Simulation summary

clean Al(111), C atom (in C8H10O2Ru; bonded to 3 C and Ru; one of 2 alike) of the adsorbed product of the step Ru(dmbd)(CO)3 → Ru(dmbd)(CO)2* + CO* (dmbd = 2,3-dimethylbutadiene), adsorbate coverage of 0.91 per nm² by r²SCAN ΔSCF on r²SCAN+rVV10 geometries (remark: its lab check passed, but had no case like this; the product may have lower forms) → core-level C 1s binding energy (from the Fermi level, calibrated to one measured line) 285.17 eV
bare Mo(110), reaction MoOCl4 → MoOCl3* + Cl* at a full inhibitor layer of butanal (bound by butanal → C4H7O* + ½ H2; 5.9 per nm²), 1.54 nm² cell by r²SCAN+rVV10 (remark: an unconfirmed saddle; the inhibitors move aside, over an unknown barrier) → reacting Mo-Cl distance at the transition state (shorter of two) 2.65 Å, reacting Mo-Cl distance at the transition state (longer of two) 3.53 Å
anatase titanium dioxide [I41/amd, No. 141], Ir-for-Ti substitution (Ir_{Ti}) by r²SCAN → Bader charge of the Ir atom (defect charge -1) 1.64 e
non-crystalline Al2O3 with 7.2 surface OH groups per square nanometer, reaction AlMe3 → AlMe2* + Me* (AlMe3 = trimethylaluminium) at a full inhibitor layer of bis(dimethylamino)dimethylsilane (bound by SiMe2(NMe2)2 + H* → SiC4H12N* + C2H7N; 1.8 per nm²), surface cell area 1.11 nm² by ωB97M-V//r²SCAN+rVV10 (remark: not checked against measurements; one patch of a glass that a learned potential made; the slab has a lower form) → reaction energy (from the separated reactants to the adsorbed products) -0.77 eV
amorphous In-Ga-Zn oxide (In:Ga:Zn = 1:2:1), O atom (bonded to 1 In and 2 Ga at 1.85 to 2.11 Å), defect-free, quenched sample 2 by r²SCAN (remark: such values missed their lab check; a learned potential made the glass) → quadrupole coupling C_Q of ¹⁷O 5.95 MHz, field-gradient asymmetry η 0.41
surface reaction CH3NH_ads → CH2NH_ads + H_ads on NiSi(010) terminated by both Ni and Si atoms (axis convention b < a < c) by harmonic transition-state theory on rev-vdW-DF2 (remark: this method missed its lab check on barriers; the barrier may be too low, as DFT didn't follow the whole path) → log10 of the forward rate constant in s⁻¹ (200 °C) 5.8, log10 of the forward rate constant in s⁻¹ (300 °C) 7.0, log10 of the forward rate constant in s⁻¹ (400 °C) 7.9, log10 of the backward rate constant in s⁻¹ (300 °C, per site at unit coverages) 4.0
(101)-oriented α-cristobalite SiO2 with a single-silanol surface concentration of 4.9 × 10¹⁴ cm⁻², Cl atom (in C3H7Cl2HfO; bonded to Hf; accepting an H bond from O; one of 2 alike) of the adsorbed product of the step O-HfCl3* + iPrOH → O-HfCl2(OiPr)* + HCl (earlier: HfCl4 binds at O-H and loses Cl as HCl), adsorbate coverage of 0.61 per nm² by r²SCAN ΔSCF on r²SCAN+rVV10 geometries (remark: its lab check passed, but had no case like this; the product may have lower forms) → core-level Cl 2p3/2 binding energy (from the vacuum level of the adsorbate-free surface, calibrated to one measured line) 204.76 eV
interstitial H in amorphous InGaZnO4 of low density (5.24 g/cm³), charge -1, as a hydroxyl whose O is bonded to Zn at 2.00 Å, In at 2.14 Å, with the next O 3.34 Å from H by r²SCAN (remark: a learned potential made the glass; this method's wavenumbers just missed their lab check) → harmonic O-H stretch wavenumber 3802 cm-1, O-H bond length 0.963 Å, Bader charge of H 0.58 e
gas-phase reaction Ru(C2H5)Cp(CO) + SiF(OH)(OSiH3)2 → RuH(OSiF(OSiH3)2)(C2H5)Cp(CO), second reactant: a molecular model of a silanol beside a fluoride; surface modeled: silica by PBE0-D3(BJ)//ωB97X-D3(BJ) (remark: not checked against measurements; a species has a lower, rearranged form) → reaction enthalpy at 298 K 22.0 kJ/mol
the aqueous equilibrium [Co(NH3)(H2O)5]³⁺ + NH3 ⇌ [Co(NH3)2(H2O)4]³⁺ + H2O by r²SCAN-D4/SMD//B3LYP-D4 with no outer waters (remark: the same calculation in ωB97M-V/SMD missed its lab check; the method's mean absolute error on like measurements is 8.8 log units) → log10 of the binding constant at 25 °C 11.3
amorphous multicomponent oxide with In, Ga and Zn cations in a mole ratio of 5:1:6, O atom (bonded to 2 In and 2 Zn; 3.09 Å from the defect) at an O vacancy (charge 0; the missing O was bonded to 2 In and 2 Zn; nearest metals In at 1.4 Å, Zn at 2.2 Å, Zn at 2.6 Å, Zn at 2.6 Å and In at 2.7 Å) by LAK on r²SCAN geometries (remark: such values missed their lab check; a learned potential made the glass) → quadrupole coupling C_Q of ¹⁷O 2.65 MHz
bare amorphous HfO2 surface, ligand transfer O* + SOCl2 → O-SOCl* + Cl*, which hands Cl to a top Hf atom (originally bonded to 5 O), 1.19 nm² supercell by RPBE//r²SCAN+rVV10 (remark: not checked against measurements; one patch of a glass that a learned potential made) → adsorption energy before reaction (negative if bound) -0.16 eV, reaction energy (from the separated reactants to the product) -2.02 eV